The point defect Ga_Sn (site 2 of 2) in TaSn2PtSe8 in P3m1, No. 156 (dopant: Ga, 25%) was studied in rVV10, where its electronic density of states near the Fermi level (within about 0.4 eV) equals 0.387 states/eV per atom.

CuAl7 in Fm-3m was studied in MGGAC (remark: doubtful: the k-mesh, or the interpolation on it, may be too coarse), where its electronic density of states near the Fermi level (within about 0.4 eV) equals 0.287 states/eV per atom.

Within DFT-PBEsol, the point defect Ti_V in V2WFe in Fm-3m, No. 225 (1-in-16 replacement) is found to have an electronic density of states near the Fermi level (within about 0.4 eV) of 0.726 states/eV per atom.

Ti substituting for In in rock-salt InP in Fm-3m (1 in 16) was studied in DFT-PBEsol, where its electronic density of states near the Fermi level (within about 0.4 eV) equals 0.456 states/eV per atom.

The point defect N_C in Nb4InC2Se in P-6m2, No. 187 (dopant: N, 25%) was studied in DFT-PBEsol, where its electronic density of states near the Fermi level (within about 0.4 eV) equals 0.467 states/eV per atom.

Ga2AlN2As in Pm, No. 6 was studied in DFT-r2SCAN, where its electronic density of states near the Fermi level (within about 0.4 eV) equals 0.065 states/eV per atom.

Y6NiIn2 in P-62m was studied in DFT-HSE06, where its electronic density of states near the Fermi level (within about 0.4 eV) equals 0.976 states/eV per atom.

TaW2Mo8 in C2/m, No. 12 was studied in DFT-PBEsol, where its electronic density of states near the Fermi level (within about 0.4 eV) equals 0.552 states/eV per atom.